Computed values

Calculations on an O atom (bonded to 1 H at 1.00 Å, 1 Ga at 2.02 Å and 2 In at 2.18 to 2.44 Å; bonded to the added H; 3.0 Å into the amorphous In3GaZn2O8 from the interface) at an O vacancy with added 2 H (charge +4; 2.1 Å into the amorphous In3GaZn2O8 from the interface) in a stack of amorphous HfO2 film on amorphous In3GaZn2O8 with r2SCAN ΔSCF on HSE06 geometries (remark: atoms' shifts narrowly missed their lab check; one small model of the interface; includes a wider rearrangement of the stack; the passivant doesn't stay bonded at the defect) yield a core-level O 1s binding-energy shift (relative to the mean line inside the amorphous In3GaZn2O8 without the defect) of 2.47 eV. Calculations on an O atom (in C5H15N2O3Sn; bonded to C and O) of the adsorbed product of the step O-SnMe(NMe2)2* + O3 → O-Sn(NMe2)2(OOOMe)* (earlier: SnMe(NMe2)3 binds at O-H and loses NMe2 as HNMe2) on (101) surface of α-cristobalite SiO2 with a single-silanol density of 4.9 nm⁻² (at a coverage of 0.61/nm²) with r2SCAN ΔSCF on r2SCAN+rVV10 geometries (remark: not checked against measurements; the product may have lower forms) yield a core-level O 1s binding-energy shift (relative to O bonded to O in gaseous O3) of -2.07 eV, an initial-state part of the O 1s shift (relative to O bonded to O in gaseous O3) of -0.33 eV and a final-state (screening) part of the O 1s shift (relative to O bonded to O in gaseous O3) of -1.74 eV. Calculations on an O atom (in C5MoO5; bonded to C; O-C 1.14 Å) of reacted Mo(CO)6 (split into C5MoO5 (on Pd) and CO (on Pd)) on uncovered (111) face of palladium (at a coverage of 0.95/nm²) with PBEsol ΔSCF on r2SCAN+rVV10 geometries (remark: not checked against measurements; other products may be lower; a charge-transfer final state, so the main line may lie higher) yield a core-level O 1s binding-energy shift (relative to O bonded to C in gaseous hexacarbonylmolybdenum, after adding the adsorbate-free surface's work function) of -2.19 eV. With HSE06 ΔSCF on r2SCAN geometries, we obtain for a random atom in amorphous indium-zinc oxide (1:1 In:Zn) (free of defects) (remark: not checked against measurements; a learned potential made the glass) a core-level O 1s binding-energy shift (relative to its element's mean in the defect-free film, mean over 56 sites) of -0.01 eV, a core-level O 1s binding-energy shift (relative to its element's mean in the defect-free film, lowest of 56 sites) of -0.51 eV, a core-level O 1s binding-energy shift (relative to its element's mean in the defect-free film, highest of 56 sites) of 0.51 eV, a scatter (1σ) of the core-level O 1s binding-energy shift (over 56 sites) of 0.27 eV, a core-level O 1s binding-energy shift (relative to its element's mean in the defect-free film, mean over the 3 sites where it's bonded to 2 In and 1 Zn) of -0.23 eV and a core-level O 1s binding-energy shift (relative to its element's mean in the defect-free film, mean over the 20 sites where it's bonded to 2 In and 2 Zn) of 0.12 eV. With LAK ΔSCF on r2SCAN geometries, we obtain for an O atom (bonded to 1 Hf at 1.98 Å and 3 Ta at 2.06 to 2.49 Å; 1.1 Å from the defect's centre; 1.2 Å outside the electrode's outer plane) at an N vacancy (0.3 Å outside the electrode's outer plane) in a stack of amorphous HfO2 sandwiched between TaN(001) electrodes with 4.8 additional O atoms/nm² (remark: atoms' shifts narrowly missed their lab check; one small model of the interface; the stack has a lower, rebuilt form; includes a wider rearrangement of the stack; atoms move off their sites; the shift's zero is unsure by a few tenths of an eV) a core-level O 1s binding-energy shift (relative to the mean line 3 to 5.5 Å from the metal in the amorphous HfO2 without the defect) of 0.20 eV. Calculations on the O atom (of those within 4 Å) whose 1s level changes most at an O vacancy holding two H (charge 0) in amorphous multicomponent oxide with In, Ga and Zn cations in a mole ratio of 1:4:1 with LAK ΔSCF on r2SCAN geometries (remark: not checked against measurements; a learned potential made the glass; some sites include a lasting rearrangement of the glass) yield a core-level O 1s binding-energy shift (relative to its element's mean in the defect-free film, mean over 8 sites) of 0.12 eV, a core-level O 1s binding-energy shift (relative to its element's mean in the defect-free film, lowest of 8 sites) of -0.72 eV, a core-level O 1s binding-energy shift (relative to its element's mean in the defect-free film, highest of 8 sites) of 0.88 eV and a scatter (1σ) of the core-level O 1s binding-energy shift (over 8 sites) of 0.56 eV. With r2SCAN ΔSCF, we obtain for an O atom (neighbours Ga at 1.93 Å (which has 4 O), In at 2.14 Å (4 O), Ga at 2.22 Å (5 O), In at 2.24 Å (5 O)) in amorphous In-Ga oxide (In:Ga = 3:1) (defect-free, quenched sample 7) (remark: not checked against measurements; a learned potential made the glass) a core-level O 1s binding-energy shift (relative to its element's mean in the defect-free film) of 0.50 eV. With r2SCAN ΔSCF on HSE06 geometries, we obtain for an O atom (bonded to 1 H at 1.00 Å and 2 Ge at 1.81 to 2.06 Å; bonded to the added H; 1.9 Å into the amorphous GeO2 from the interface) at interstitial H (charge -1; 1.0 Å into the amorphous GeO2 from the interface) in a stack of GeO2 on Ge(001) (remark: atoms' shifts narrowly missed their lab check; one small model of the interface; includes a wider rearrangement of the stack; atoms move off their sites; the H stays a proton, with its electrons on the stack's own atoms) a core-level O 1s binding-energy shift (relative to the mean line inside the amorphous GeO2 without the defect) of -0.12 eV. Calculations on an O atom (neighbours Zn at 1.97 Å (which has 4 O), Zn at 2.03 Å (4 O), In at 2.11 Å (5 O), In at 2.31 Å (6 O); 2.23 Å from the defect) at an O vacancy (charge +2; the missing O was bonded to 2 In and 2 Zn; nearest metals Zn at 1.7 Å, In at 2.2 Å, In at 2.3 Å, Zn at 2.9 Å and Zn at 3.2 Å) in amorphous indium-zinc oxide (1:2 In:Zn) with r2SCAN ΔSCF (remark: not checked against measurements; a learned potential made the glass; without the cell's charged background, about 0.2 eV higher per unit of positive charge) yield a core-level O 1s binding-energy shift (relative to its element's mean in the defect-free film) of 0.63 eV. Calculations on an O atom (in C5HF6O2; bonded to C, and to Y of the surface) of reacted hexafluoroacetylacetone (enol) (split into C5HF6O2 (on Y) and H (on O)) on clean bixbyite Y2O3(111) surface (at a coverage of 0.52/nm²) with r2SCAN ΔSCF on r2SCAN+rVV10 geometries (remark: not checked against measurements; other products may be lower; less sure, as electrons probably drifted into a level that the hole pulls down) yield a core-level O 1s binding-energy shift (relative to O bonded to C in gaseous Hhfac) of -1.53 eV and a final-state (screening) part of the O 1s shift (relative to O bonded to C in gaseous Hhfac) of -1.43 eV. Calculations on an O atom (bonded to 1 Ga at 1.88 Å, 2 Zn at 1.95 to 2.05 Å and 1 In at 2.31 Å; 5.3 Å from the defect's centre; 6.9 Å into the amorphous In3GaZn2O8 from the other interface) at an O vacancy with added 2 F (charge 0; 6.6 Å into the amorphous In3GaZn2O8 from the interface) in a stack of amorphous Al2O3 film on amorphous In3GaZn2O8 with r2SCAN ΔSCF on HSE06 geometries (remark: atoms' shifts narrowly missed their lab check; one small model of the interface; includes a wider rearrangement of the stack) yield a core-level O 1s binding-energy shift (relative to the same atom without the defect) of 0.66 eV. With r2SCAN ΔSCF, we obtain for an O atom (neighbours In at 2.08 Å (which has 5 O), In at 2.22 Å (6 O), In at 2.44 Å (5 O), In at 2.52 Å (5 O); 3.9 Å from the defect) at an O vacancy holding two H (charge 0; as two H on metals; the missing O was bonded to 3 In and 1 Zn; nearest metals In at 2.1 Å, In at 2.1 Å, Zn at 2.3 Å, In at 2.5 Å and Zn at 2.9 Å) in amorphous In-Ga-Zn oxide (In:Ga:Zn = 3:1:1) (remark: not checked against measurements; a learned potential made the glass) a core-level O 1s binding-energy shift (relative to its element's mean in the defect-free film) of -0.58 eV. Calculations on an O atom (bonded to 1 B at 1.36 Å and 1 Si at 1.63 Å with an angle of 141°; bonded to the added B; 1.7 Å into the amorphous SiO2 from the interface) at a Si dangling bond (backed by two O and one Si) with B in place of the Si (charge 0; 1.1 Å into the amorphous SiO2 from the interface) in a stack of SiO2 on Si0.75Ge0.25(110) strained to Si with r2SCAN ΔSCF on HSE06 geometries (remark: atoms' shifts narrowly missed their lab check; one small model of the interface) yield a core-level O 1s binding-energy shift (relative to the mean line inside the amorphous SiO2 without the defect) of -0.38 eV. Calculations on an O atom (bonded to 2 Si at 1.61 to 1.68 Å with an angle of 125°; 2.5 Å from the defect's centre; 0.9 Å into the amorphous SiO2 from the interface at the Si face (0001) of 4H-SiC) at an O vacancy with added H (charge +1; 0.8 Å into the amorphous SiO2 from the interface at the Si face (0001) of 4H-SiC) in a stack of 4H-SiC with a nitrided SiO2 dielectric on its polar faces with PBEsol ΔSCF on HSE06 geometries (remark: atoms' shifts narrowly missed their lab check; one small model of the interface; a lower structure may be missing) yield a core-level O 1s binding-energy shift (relative to the mean line inside the amorphous SiO2 without the defect) of 0.31 eV, an initial-state part of the O 1s shift (relative to the mean line inside the amorphous SiO2 without the defect) of 1.23 eV and a final-state (screening) part of the O 1s shift (relative to the mean line inside the amorphous SiO2 without the defect) of -0.92 eV. With HSE06 ΔSCF on r2SCAN geometries, we obtain for a nearest-neighbor Cl_{O}–Mg_{Zr} pair in m-zirconia (charge +3, on the O site with 3 Zr at 2.05 to 2.16 Å, atom: O with 1 Cl at 1.65 Å, 1 Mg at 2.18 Å and 2 Zr at 2.28 to 2.72 Å, 1.7 Å from the defect) (remark: such values missed their lab check; less sure, as charge may have moved towards the hole) a core-level O 1s binding-energy shift (relative to the same site in the perfect crystal) of 3.29 eV and a core-level O 1s binding-energy shift (relative to the mean over O's sites in the perfect crystal) of 3.04 eV. With HSE06 ΔSCF, we obtain for an O atom (bonded to 1 Si at 1.62 Å and 1 Hf at 1.94 Å with an angle of 178°; 2.1 Å from the defect's centre; 0.5 Å into the amorphous HfSiO4 from the interface) at an O vacancy (charge 0; 0.4 Å into the amorphous HfSiO4 from the interface) in a stack of HfSiO4/Si(001) (remark: atoms' shifts narrowly missed their lab check; one small model of the interface) a core-level O 1s binding-energy shift (relative to the same atom without the defect) of -0.51 eV. Calculations on an O atom (neighbours Zn at 1.91 Å (which has 3 O), In at 2.09 Å (5 O), In at 2.10 Å (6 O); 3.07 Å from the defect) at an O vacancy with one H 3.0 Å away (charge -1; as H on metal; the missing O was bonded to 2 Ga and 1 Zn; the metals nearest to the vacant site are Zn at 1.8 Å, In at 2.0 Å, In at 2.5 Å, Ga at 3.3 Å and Ga at 3.5 Å) in amorphous multicomponent oxide with In, Ga and Zn cations in a mole ratio of 2:3:1 with r2SCAN ΔSCF (remark: not checked against measurements; a learned potential made the glass; metals trap two of the electrons, and in HSE06 such forms are almost never as stable as charge +1; includes a lasting rearrangement of the glass; without the cell's charged background, about 0.2 eV higher per unit of positive charge) yield a core-level O 1s binding-energy shift (relative to its element's mean in the defect-free film) of -1.11 eV. Calculations on an O atom (bonded to C, and to Zn of the surface; accepting an H bond from O) of intact adsorbed CO on hydroxylated wurtzite ZnO(0001), with 5.6 bridging OH per nm² (coverage 0.92 per nm²) with PBEsol ΔSCF on r2SCAN+rVV10 geometries (remark: not checked against measurements; the slab has an unscreened polarization field; a bond of the surface opens) yield a core-level O 1s binding-energy shift (relative to O bonded to C in gaseous CO) of -8.19 eV. Calculations on an O atom (bonded to 2 Si of the surface; one of 2 alike) of reacted RuO4 (split into HORu (with H from the slab, on C) and 3 × O (on Si)) on Si(111) surface with each topmost Si atom capped by one CH3 (at a coverage of 0.87/nm²) with r2SCAN ΔSCF on r2SCAN+rVV10 geometries (remark: not checked against measurements; other products may be lower) yield a core-level O 1s binding-energy shift (relative to O bonded to Ru in gaseous RuO4) of -4.35 eV, an initial-state part of the O 1s shift (relative to O bonded to Ru in gaseous RuO4) of -3.40 eV and a final-state (screening) part of the O 1s shift (relative to O bonded to Ru in gaseous RuO4) of -0.95 eV. With LAK ΔSCF on r2SCAN geometries, we obtain for an O atom (neighbours Zn at 1.90 Å (which has 4 O), Zn at 1.92 Å (4 O), Zn at 2.02 Å (5 O), Zn at 2.16 Å (5 O); 3.2 Å from the defect) at interstitial H (charge -1; as H on metal; nearest metals Zn at 1.7 Å, Ga at 1.7 Å, Ga at 3.2 Å, Ga at 3.3 Å and Ga at 3.4 Å) in amorphous gallium-zinc oxide (2:1 Ga:Zn) (remark: not checked against measurements; a learned potential made the glass; usually not the lowest form at this charge; includes a lasting rearrangement of the glass; without the cell's charged background, about 0.2 eV higher per unit of positive charge) a core-level O 1s binding-energy shift (relative to its element's mean in the defect-free film) of -0.62 eV. With RPBE ΔSCF on r2SCAN+rVV10 geometries, we obtain for an O atom (bonded to C and Hf, and to Mo of the surface; one of 3 alike) of intact adsorbed Hf(OtBu)4 on uncovered (110) face of molybdenum (at a coverage of 0.65/nm²) (remark: not checked against measurements) a core-level O 1s binding-energy shift (relative to O bonded to C and Hf in gaseous Hf(OtBu)4, after adding the adsorbate-free surface's work function) of -0.38 eV. With r2SCAN ΔSCF on HSE06 geometries, we obtain for an O atom (bonded to 1 P at 1.59 Å and 1 Si at 1.60 Å with an angle of 166°; bonded to the added P; 4.0 Å into the amorphous SiO2 from the interface) at a Si dangling bond (backed by three O) with P in place of the Si (charge 0; 4.3 Å into the amorphous SiO2 from the interface) in a stack of SiO2/Si(110) (remark: atoms' shifts narrowly missed their lab check; one small model of the interface) a core-level O 1s binding-energy shift (relative to the same atom without the defect) of 0.04 eV. With r2SCAN ΔSCF on r2SCAN+rVV10 geometries, we obtain for an O atom (in a molecule with no bond to the surface; bonded to C; one of 3 alike) of intact adsorbed tricarbonyl(1,3-cyclohexadiene)ruthenium on amorphous Al2O3 surface at a coverage of 7.2 OH per nm² (at a coverage of 0.90/nm²) (remark: not checked against measurements; one small patch, and a learned potential made the glass; the surface is metastable, as it has a lower form) a core-level O 1s binding-energy shift (relative to O bonded to C in gaseous Ru(chd)(CO)3) of -0.25 eV, an initial-state part of the O 1s shift (relative to O bonded to C in gaseous Ru(chd)(CO)3) of 0.58 eV and a final-state (screening) part of the O 1s shift (relative to O bonded to C in gaseous Ru(chd)(CO)3) of -0.83 eV. With r2SCAN ΔSCF, we obtain for an O atom (neighbours Ga at 1.85 Å (which has 4 O), Ga at 1.85 Å (4 O), Zn at 2.21 Å (4 O), Zn at 2.36 Å (5 O)) in amorphous Ga-Zn oxide (Ga:Zn = 1:1) (defect-free, quenched sample 4) (remark: not checked against measurements; a learned potential made the glass) a core-level O 1s binding-energy shift (relative to its element's mean in the defect-free film) of 0.09 eV.